As2S3 (Pnma); PBE+D3(BJ); E_form -0.2 eV atom⁻¹ [observed: As2S3 (orpiment, P21/c): formation enthalpy -83 kJ/mol (single crystal, 298 K)]
MnCoAs (Pmm2); PET-OMat-S (machine-learned potential); E_form -0.2 eV atom⁻¹
Cd2TiSnO6 (R3); SevenNet-l3i5 (machine-learned potential); E_form -1.8 eV atom⁻¹
ordered Sr1.5Ca0.5HfSnO6 (P-4); DFT (PBEsol); E_form -2.9 eV atom⁻¹